Computed values

Within r2SCAN, CaPd3O6 [Cmmm] is found to have a theoretical Eg^dir of 0.31 eV.

Within r2SCAN, monoclinic Ti5Rh6Ge [P2/m, monoclinic] is found to have an occupation n_3d per Ti atom of 2.8, a mean energy of the filled titanium 3d states measured from the Fermi level of -2.42 eV, an occupation n_4d per Rh atom of 8.3, a mean energy of the filled rhodium 4d states measured from the Fermi level of -3.31 eV, an occupation n_4s per Ge atom of 1.4 and a mean energy of the filled germanium 4s states measured from the Fermi level of -9.96 eV.

Within r2SCAN, monoclinic CuGeTeO6 [C2/c, monoclinic] is found to have a distance to the convex hull of 36 meV per atom, a cohesive energy of 4.19 eV per atom, a mass density of 6.14 g/cc and a formation energy per atom including spin-orbit coupling of -1.175 eV per atom.

rhombohedral YBiTe3 [R3m, rhombohedral] was studied in r²SCAN+rVV10, where its atomic volume equals 35 Å³ per atom.

HfTiSi2O8 [I-4m2] was studied in r2SCAN, where its effective mass of electrons equals 5.00 m_e.

orthorhombic Fe2NiPt [Pmmm, orthorhombic] was studied in r2SCAN, where its Im ε_inter at ħω = 3 eV equals 16 and its Im ε_inter at ħω = 5 eV equals 6.1.

orthorhombic MnV2O5 [Cmcm, orthorhombic] was studied in r²SCAN+U shifted to the HSE06 gap, where its refractive index na at 589 nm equals 2.25, its refractive index at 589 nm for light polarized along b equals 3.30 and its RI at 589 nm (along c) equals 3.00.

monoclinic CsTlVCl6 [C2, monoclinic] was studied in r²SCAN+U+rVV10, where its Curie–Weiss temperature equals 6.1 K.